Simulation summary

According to mBJ, ScCu2InO4 (P2/m) has a me* of 0.70 mₑ.

According to SCAN, SiO2 (P6222) (-1% biaxial strain in the (10-10) plane) has a me* of 0.53 mₑ. In experiments on SiO2 (amorphous), the electron mass is 0.5 m_e (film, tunnelling effective mass, thermally grown thin oxide, Fowler-Nordheim tunnelling).

At the PBEsol level, Al2B3N5 (No. 5) (+1.5% biaxial strain in the (001) plane) shows a me* of 0.40 mₑ.

At the PBE+D3(BJ) level, AlB3N4 (No. 44) (at 4 GPa) shows a me* of 0.49 mₑ.

According to optB88-vdW, WMo3Se8 (tungsten molybdenum selenide) (No. 25) (remark: doubtful) has a me* of 0.87 mₑ.

At the mBJ level, AlNaSiO4 (No. 173) shows a me* of 0.59 mₑ.

According to vdW-DF-cx, Bi2FeAlO6 (bismuth iron aluminum oxide) (No. 146) (+3% biaxial strain in the (0001) plane) (remark: not the ground state) has a me* of 3.62 mₑ.

At the r²SCAN+D3(BJ) level, Mo4SSe7 (No. 6) (+2% uniaxial strain along [100]) shows a me* of 0.76 mₑ.

At the PBE level, CsRbLi4Cl6 (cesium rubidium lithium chloride) (No. 12) (+1% biaxial strain in the (001) plane, other dimensions held) shows a me* of 0.44 mₑ.

At the PBEsol level, ScGaSi2O7 (C2) (on the lattice of ScInSi2O7) shows a me* of 0.56 mₑ.

At the r²SCAN+rVV10 level, MoWSe2Te2 (No. 156) shows a me* of 0.46 mₑ.

At the vdW-DF-cx level, ZrPCl (No. 115) (at 2 GPa) shows a me* of 0.20 mₑ.

According to PBEsol, cubic perovskite SnPbO3 has a me* of 0.24 mₑ.

At the r²SCAN+rVV10 level, Pb3ZrTi2O9 (lead zirconium titanium oxide) (No. 65) (at 6 GPa) shows a me* of 0.72 mₑ.

At the MS2 level, Ga2Ge2O7 (Fd-3m) shows a me* of 0.15 mₑ.

At the r²SCAN level, SnZn4SiO8 (No. 216) (+1.2% shear strain between [110] and [001]) (remark: doubtful: the differences between the cells may be largely numerical noise or rounding) shows a me* of 0.27 mₑ.

At the LDA level, θ-Al2O3 (+1.6% uniaxial strain along [010]) shows a me* of 0.39 mₑ.

At the LDA level, GeSiO4 (I-4m2) (on the lattice of SnSiO4) shows a me* of 0.28 mₑ.

At the GFN1-xTB (tight binding) level, MoSSe (No. 187) (-0.75% biaxial strain in the (0001) plane) (remark: doubtful: it relaxed to a cell whose proportions differ from the given one's by over 8%) shows a me* of 0.82 mₑ.

At the PBE level, vacancy-ordered double perovskite Cs2SnCl6 (Fm-3m) shows a me* of 0.67 mₑ.

At the GLLB-SC level, Si2GeO6 (No. 5) (+1.5% uniaxial strain along [100], other dimensions held) shows a me* of 0.60 mₑ.

According to LDA, CdHg5Te6 (cadmium mercury telluride) (No. 5) (+3% biaxial strain in the (001) plane, other dimensions held) (remark: doubtful: the gap is so narrow that the bands may be inverted) has a me* of 0.40 mₑ.

At the LDA level, SnGe3SeTe3 (No. 8) (+1% biaxial strain in the (001) plane) (remark: doubtful) shows a me* of 0.23 mₑ.

At the AM05 level, Pb2ScSbO6 (No. 44) (-0.8% biaxial strain in the (100) plane) shows a me* of 0.36 mₑ.

According to PBEsol, KLiTa2O6 (potassium lithium tantalum oxide) (No. 5) (+2% biaxial strain in the (010) plane, other dimensions held) has a me* of 2.15 mₑ.

According to PBE, Sr2TiZrO6 (strontium titanium zirconium oxide) (No. 87) (remark: doubtful) has a me* of 0.78 mₑ.

At the mBJ level, LuAlTa2O8 (lutetium aluminum tantalum oxide) (No. 3) shows a me* of 2.19 mₑ.

According to PBEsol, a sheet of GeP (-1.2% biaxial strain in its plane) (remark: doubtful) has a me* of 0.27 mₑ.

According to r²SCAN, ZnSnSi2O6 (No. 15) (+0.75% biaxial strain in the (100) plane) has a me* of 1.15 mₑ.

According to r²SCAN, BaAl2ZrO6 (I-42m) has a me* of 1.85 mₑ.

According to r²SCAN+D3(BJ), GaB2N3 (No. 155) has a me* of 0.72 mₑ.

At the GFN1-xTB (tight binding) level, WSSe (No. 156) (+1.6% biaxial strain in the (0001) plane) shows a me* of 0.65 mₑ.